When solid W(C5H12N2S)(CO)5 (C5H12N2S has SMILES CN(C)C(=S)N(C)C) (molecular crystal, space group P21/c, 4 formula units per primitive cell) is calculated with r2SCAN-D4//rev-vdW-DF2 (remark: the same calculation in rev-vdW-DF2 missed its lab check on differences between like compounds; melting and decomposition are ignored; this method overstates metal-organics' vapor pressures, on average over tenfold), the log10 of the vapor pressure in Pa at 25 °C is -3.0, the log10 of the vapor pressure in Pa at 100 °C is 1.3, the log10 of the vapor pressure in Pa at 150 °C is 3.3, the log10 of the vapor pressure in Pa at 200 °C is 4.9 and the sublimation temperature at 1 Torr vapor pressure is 393 K.
When solid Ti(C5H5)(NMe2)2Cl (molecular crystal, sp. gr. P21/c, Z(primitive) = 4) is calculated with rev-vdW-DF2 (remark: this method missed its lab check on differences between like compounds; melting and decomposition are ignored; this method overstates metal-organics' vapor pressures, on average over tenfold; this functional's sublimation energies depend on the pseudopotentials), the log10 of the vapor pressure in Pa at 25 °C is -0.6, the log10 of the vapor pressure in Pa at 75 °C is 1.8, the log10 of the vapor pressure in Pa at 125 °C is 3.5 and the sublimation temperature at 1 Torr vapor pressure is 357 K.
We ran PBE0-D4//rev-vdW-DF2 on solid Zn4(C4H10NO)3(OMe)(Me)4 (C4H10NO has SMILES CCN([O-])CC) (molecular crystal, space group R3, 1 formula unit per primitive cell) (remark: the same calculation in rev-vdW-DF2 missed its lab check on differences between like compounds; melting and decomposition are ignored; this method overstates metal-organics' vapor pressures, on average over tenfold) and found that its log10 of the vapor pressure in Pa at 25 °C is -2.6, its log10 of the vapor pressure in Pa at 150 °C is 3.4, its log10 of the vapor pressure in Pa at 200 °C is 5.0, its log10 of the vapor pressure in Pa at 250 °C is 6.2 and its sublimation temperature at 1 Torr vapor pressure is 387 K.
When solid In(C9H19N)(C3HF6O)3 (C9H19N has SMILES CC1(C)CCCC(C)(C)N1, C3HF6O has SMILES [O-]C(C(F)(F)F)C(F)(F)F) (molecular crystal, sp. gr. P21/c, Z(primitive) = 4) is calculated with r2SCAN-D4//rev-vdW-DF2 (remark: the same calculation in rev-vdW-DF2 missed its lab check on differences between like compounds; melting and decomposition are ignored; this method overstates metal-organics' vapor pressures, on average over tenfold; a very soft mode may overstate the entropy and pressure), the log10 of the vapor pressure in Pa at 25 °C is -2.3, the log10 of the vapor pressure in Pa at 75 °C is 0.8, the log10 of the vapor pressure in Pa at 125 °C is 3.2, the log10 of the vapor pressure in Pa at 175 °C is 5.0 and the sublimation temperature at 1 Torr vapor pressure is 374 K.
When solid Si3O3Cl6 (SMILES Cl[Si]1(Cl)O[Si](Cl)(Cl)O[Si](Cl)(Cl)O1) (molecular crystal, sp. gr. P-1, Z(primitive) = 2) is calculated with PBE0-D4//rev-vdW-DF2 (remark: the same calculation in rev-vdW-DF2 missed its lab check on differences between like compounds; melting and decomposition are ignored), the log10 of the vapor pressure in Pa at -25 °C is -2.9, the log10 of the vapor pressure in Pa at 25 °C is 0.2, the log10 of the vapor pressure in Pa at 75 °C is 2.4 and the sublimation temperature at 1 Torr vapor pressure is 340 K.
When solid Ga2(C2H4S2)2(Me)2 (C2H4S2 has SMILES [S-]CC[S-]) (molecular solid crystallizing in P-1, primitive cell containing 1 formula unit) is calculated with PBE0-D4//rev-vdW-DF2 (remark: the same calculation in rev-vdW-DF2 missed its lab check on differences between like compounds; melting and decomposition are ignored; this method overstates metal-organics' vapor pressures, on average over tenfold; a free molecule has an imaginary mode), the log10 of the vapor pressure in Pa at 25 °C is -7.1, the log10 of the vapor pressure in Pa at 125 °C is -1.1, the log10 of the vapor pressure in Pa at 175 °C is 0.9, the log10 of the vapor pressure in Pa at 225 °C is 2.5 and the sublimation temperature at 1 Torr vapor pressure is 486 K.
When solid Ni(C14H23)2 (C14H23 has SMILES CC(C)c1cc(C(C)C)c(C(C)C)[cH-]1) (molecular solid crystallizing in P-1, primitive cell containing 1 formula unit) is calculated with r2SCAN-D4//rev-vdW-DF2 (remark: the same calculation in rev-vdW-DF2 missed its lab check on differences between like compounds; melting and decomposition are ignored; this method overstates metal-organics' vapor pressures, on average over tenfold), the log10 of the vapor pressure in Pa at 25 °C is -3.6, the log10 of the vapor pressure in Pa at 175 °C is 3.5, the log10 of the vapor pressure in Pa at 225 °C is 4.9, the log10 of the vapor pressure in Pa at 275 °C is 6.0 and the sublimation temperature at 1 Torr vapor pressure is 409 K.
We ran rev-vdW-DF2 on solid Ru(C5H4Br)(C5H5) (C5H4Br has SMILES Brc1ccc[cH-]1) (molecular crystal, space group P21/m, 2 formula units per primitive cell) (remark: this method missed its lab check on differences between like compounds; melting and decomposition are ignored; this method overstates metal-organics' vapor pressures, on average over tenfold; this functional's sublimation energies depend on the pseudopotentials) and found that its log10 of the vapor pressure in Pa at 25 °C is -0.5, its log10 of the vapor pressure in Pa at 75 °C is 1.8, its log10 of the vapor pressure in Pa at 125 °C is 3.6 and its sublimation temperature at 1 Torr vapor pressure is 356 K.